Calculated properties

## orthorhombic Cd2 F6 Zn1 in Immm, at 3 GPa
GGA-PBE results
electron effective mass: 0.38 mₑ